First-principles data

## CaOF in #12, phosphorus replacing oxygen, 1 in 8
DFT-r2SCAN results
total magnetic moment per cell: 1 Bohr magnetons
maximum site-projected spin moment: 0.151 Bohr magnetons

## SbAlTe3 in P-1
DFT-PBEsol results
computed occupied-unoccupied gap: 0.000 eV

## Sc2TaB2 in C2/c
PET-OMat-S (machine-learned potential) results
V/N: 16.4 Å³ per atom

## YAu4Sn in #123, neutral yttrium monovacancy, 24-atom cell
DFT-PBEsol results
density of states N(E) averaged over approximately EF ± 0.4 eV: 0.368 states/eV per atom

## Pd5AgZn4 in #123, neutral zinc-on-palladium antisite (13-fold site), 40-atom cell
vdW-DF2 results
density of states N(E) averaged over approximately EF ± 0.4 eV: 0.272 states/eV per atom

## IrCoGe2(110) surface in #123, 8.2 Å film
DFT-PBEsol results
vacuum work function: 4.85 eV

## CuCoNiO4 in #74, nitrogen replacing oxygen (next to 1 Co, 1 Cu and 2 Ni), 1 in 16
r2SCAN+rVV10 results
remark: doubtful: it includes the strain energy of another functional's geometry
substitution energy: 2.69 eV

## RuOs2P12 in #2
PET-OMAD-S (machine-learned potential) results
K0: 157 GPa

## Ti2TaMo3(110) surface in #99, 6.7 Å film
r2SCAN+SOC results
density of states N(E) averaged over approximately EF ± 0.2 eV: 0.918 states/eV per atom

## WMoSSe3 in P2/m, sheet, 2 layers
rVV10 results
remark: doubtful
electron effective mass m*: 0.69 m_e

## MgZr2N(11-20) surface in #160, 8.2 Å film
PET-MAD-S 1.6 (machine-learned potential) results
specific surface energy: 1.71 J/m²

## hafnium disulphide (HfS2) in #36
rev-vdW-DF2 results
V/N: 22.3 Å³ per atom

## zirconium(IV) sulfide (ZrS2), 2D form
DFT-r2SCAN results
computed widest gap in the density of states around EF: 1.586 eV
computed occupied-unoccupied gap: 1.586 eV

## MnIrCoAl in #216
DFT-PBEsol results
density of states N(E) averaged over approximately EF ± 0.2 eV: 0.522 states/eV per atom
mean magnitude of the group velocity on the Fermi surface: 1.602 10⁵ m/s
spin polarization near EF: 91.39 %
isotropic shear modulus μ (Hill approximation): 106.5 GPa
Young's modulus E in the Hill approximation: 277.0 GPa
elastic stiffness constant C11: 314.8 GPa

## ordered Co2WSi0.5Ge1.5 in #38
r2SCAN+rVV10 results
density of states N(E) averaged over approximately EF ± 0.4 eV: 0.682 states/eV per atom

## Ca2Pd6Sb(100) surface in #12, 4.7 Å film
DFT-HSE06 results
vacuum work function: 3.92 eV

## PdAg3 in Pmmn, (100) surface, 4.7 Å film
DFT-r2SCAN results
specific surface energy: 1.05 J/m²

## Ba2Pt, (11-20) thin film, about 9 Å thick, with Pd for the outermost Pt
DFT-HSE06 results
computed electronic band gap: 0.00 eV

## ordered In0.25Ga0.5Al0.25P in #25, zinc replacing indium, 1 in 4
DFT-r2SCAN results
computed widest gap in the density of states around EF: 1.714 eV
computed occupied-unoccupied gap: 0.000 eV

## CaNiAgGe(101) surface in #129, 11.0 Å film
optB86b-vdW results
density of states N(E) averaged over approximately EF ± 0.2 eV: 0.462 states/eV per atom

## vanadium dioxide (VO2) in #87, (110) surface plane, 14.1 Å film
DFT-r2SCAN results
net magnetization: 0.33 μB per atom

## ordered Hf0.5Ti0.5In0.5Al0.5 in #99
OFR2 results
density of states N(E) averaged over approximately EF ± 0.4 eV: 0.738 states/eV per atom

## Li2CdSiTe3Se in Cm
DFT-r2SCAN results
remark: doubtful
electron effective mass m*: 0.26 m_e

## CsUO3Cl in #11
DFT-r2SCAN results
mean separation ⟨d⟩ between chlorine and its 3 closest neighbors: 2.984 Å

## Pd9Sn2Bi in #123, zinc replacing tin, 1 in 4
r2SCAN+SOC results
remark: doubtful: the average over energy may be far from the value at the Fermi level itself, and can even change the other way
density of states N(E) averaged over approximately EF ± 0.4 eV: 0.430 states/eV per atom

## Sc3HfZn4 in P4/mmm, neutral Sc vacancy (site 1 of 2), 32-atom cell, from the pure elements
DFT-r2SCAN results
energy of formation: 2.28 eV

## Cs2Cd2OSe2(010) surface in #12, 4.3 Å film
DFT-PBEsol results
VBM depth below vacuum: 3.08 eV

## CoPd2Ni5 in #71
BEEF-vdW results
density of states N(E) averaged over approximately EF ± 0.2 eV: 1.187 states/eV per atom
spin polarization near EF: -71.35 %
maximum site-projected spin moment: 1.772 Bohr magnetons

## NbFeNiGa in #216, neutral gallium monovacancy, 32-atom cell
DFT-PBEsol results
density of states N(E) averaged over approximately EF ± 0.4 eV: 0.783 states/eV per atom
spin polarization near EF: 5.32 %
total magnetic moment per cell: 10.05 Bohr magnetons
maximum site-projected spin moment: 1.082 Bohr magnetons

## BaIn2Te4 in #66, antimony replacing tellurium (site 1 of 2), 1 in 16
Hartree-Fock results
total magnetic moment per cell: 1 Bohr magnetons
maximum site-projected spin moment: 0.476 Bohr magnetons

## ScZr6N8 in #225, neutral nitrogen monovacancy (5-fold site), 30-atom cell
DFT-r2SCAN results
density of states N(E) averaged over approximately EF ± 0.4 eV: 0.189 states/eV per atom

## ordered Sn0.1875Ge0.8125 in #8, neutral germanium monovacancy (site 4 of 13), 48-atom cell
DFT-PBEsol results
density of states N(E) averaged over approximately EF ± 0.4 eV: 0.164 states/eV per atom